Simulation summary

We ran optB88-vdW//r²SCAN+rVV10 on the reaction [C6H5N]H* + Hf(NMe2)4 → [C6H5N]Hf(NMe2)3* + HNMe2 (Hf(NMe2)4 = tetrakis(dimethylamido)hafnium) at a full inhibitor layer of aniline (bound by aniline + OH* → C6H6N* + H2O; 2.7 per nm²), less one molecule per cell, on amorphous MoO3 slab with a surface OH density of 4.1 per nm², modeling the native oxide on molybdenum (1.46 nm² surface unit cell) (remark: not checked against measurements; a higher saddle may lie on the way; a structure isn't fully relaxed; from a constrained structure, not a true saddle; its electronic state is in doubt; one patch of a glass that a learned potential made) and found that its saddle-point energy relative to the isolated reactants is -0.76 eV and its E_a from the adsorbed state is 1.18 eV. We ran HSE06-D3(BJ)//r²SCAN+rVV10 with a CCSD(T) cluster correction on the reaction O-Sn(NMe2)3* + H → O-Sn(NMe2)2* + HNMe2 (ligand's removal by a hydrogen atom; following O-H* + Sn(NMe2)4 → O-Sn(NMe2)3* + HNMe2; the grafted Sn is bonded to one O of the surface) on hydroxylated α-cristobalite SiO2(101) with 4.9 single silanols per nm² (surface cell area 1.63 nm²) (remark: not checked against measurements; a barrierless path may exist; a lower path may exist) and found that its energy of the transition state above the separated reactants is 0.12 eV and its reverse activation barrier measured from the adsorbed final state is 2.53 eV. When the reaction O-H* + Ru(EtCp)2 → O-Ru(EtCp)* + EtCpH (Ru(EtCp)2 = bis(ethylcyclopentadienyl)ruthenium) at a full inhibitor layer of butylphosphonic acid (bound by BuPO3H2 + OH* → PC4H10O3* + H2O; 4.7 per nm²), less one molecule per cell, on a-Ta2O5 (4.7 OH/nm²) (1.27 nm² surface unit cell) is calculated with r²SCAN+rVV10 (remark: not checked against measurements; from a constrained structure, not a true saddle; one patch of a glass that a learned potential made; the reference layer relaxed to a lower form; the slab has a lower form), the saddle-point energy relative to the isolated reactants is 2.20 eV, the E_a from the adsorbed state is 2.94 eV and the change in transition-state energy due to the inhibitor (inhibited − uninhibited, most favorable site on each) is 2.06 eV. When the reaction Mo(PhEt)2 → C16H19Mo* + H* (by C-H scission; Mo(PhEt)2 = bis(ethylbenzene)molybdenum) at a full inhibitor layer of trimethoxy(propyl)silane (bound by Si(nPr)(OMe)3 → SiC5H13O2* + CH2O* + ½ H2; 2.0 per nm²), less one molecule per cell, on Mo(110) (clean surface) (1.54 nm² surface unit cell) is calculated with r²SCAN+rVV10 (remark: not checked against measurements; from a constrained structure, not a true saddle), the saddle-point energy relative to the isolated reactants is -1.41 eV and the change in transition-state energy due to the inhibitor (inhibited − uninhibited, most favorable site on each) is 2.12 eV.